Simulation summary

Calculations on Y₂SeO₆ (space group I4̄2m) with rMS-RPBEl yield a mean atomic volume of 13.9 Å3/atom.
With SevenNet-0 (machine-learned potential), we obtain for Ta₂CoCuAl₄ (space group R3̄m) a mean atomic volume of 14.9 Å3/atom.